We ran Tersoff (force field) on 3C-carborundum and found that its energy per atom referenced to the P3m1 structure is -28.50 meV/atom. When wurtzite germanium carbide (P63mc, hexagonal) (wurtzite input cell) is calculated with optB88-vdW, the energy per atom referenced to the P3m1 structure is 4.60 meV/atom. We ran DFT (PBE) on ordered ZnS0.5Se0.5 (P-4m2, tetragonal) and found that its energy per atom referenced to the P3m1 structure is -1.32 meV/atom. When ordered AlP0.5As0.5 (P-4m2, tetragonal) is calculated with DFT-LDA, the energy per atom referenced to the P3m1 structure is -1.78 meV/atom. We ran DFT-LDA on zincblende Si0.5Ge0.5 (remark: doubtful: it includes the strain energy of another functional's geometry) and found that its energy per atom referenced to the P3m1 structure is -11.11 meV/atom. We ran PW91 on NbNaO2 (P63/mmc, hexagonal) (remark: doubtful: it includes the strain energy of another functional's geometry) and found that its energy per atom referenced to the P3m1 structure is -570.2 meV/atom. When rock-salt ZnS (Fm-3m) is calculated with vdW-DF-cx (remark: doubtful: it includes the strain energy of another functional's geometry), the energy per atom referenced to the P3m1 structure is 164.6 meV/atom.